{"compound": "glassy Si0.72Al0.2Y0.08O1.86", "method": "r²SCAN", "remark": "a learned potential made the glass", "formation energy per atom [eV atom⁻¹]": -3.005}
{"compound": "glassy Sn0.51Zn0.24Hf0.14In0.11O1.7", "method": "r²SCAN", "remark": "a learned potential made the glass", "static relative permittivity": 16.3}
{"compound": "a-SiBAlOxNy (Si:B:Al = 62:23:15, O:N = 80:20)", "method": "r2SCAN with HSE06's shift", "remark": "a learned potential made the glass", "calculated optical band gap E_g from the Tauc plot [eV]": 5.89, "n at 633 nm": 1.571}
{"compound": "amorphous Al76Hf19La5 oxide", "method": "r²SCAN", "remark": "a learned potential made the glass", "static relative permittivity": 11.4}